Q: What does HSE06 (VASP, unrelaxed, k points: 2) give for sample 14 of the junction between amorphous Ti₀.₅₀(Si,Ge)0.50 and the underlying Si₀.₅Ge₀.₅ with one As atom in an interstice of the film (site 1, coordination shell of 1 Ti, 3 Ge and 4 Si)?
A: The ΔE_seg (bulk reference) is 3.79 eV and the Φ_Bn shift is 0.077 eV.

Q: What does HSE06 + SOC give for Ga for Si in plane 4 (site 1, with 1 Ge and 3 Si as neighbours) at a contact of amorphous Ti0.50(Si,Ge)0.50 on Si0.5Ge0.5, sample 3?
A: The ΔE_seg (bulk reference) is -0.28 eV and the Φ_Bn shift is 0.616 eV.